Computed values

When FeCoB (010) [Ima2] (10.0 Å film) is calculated with PBEsol, the work function is 3.97 eV.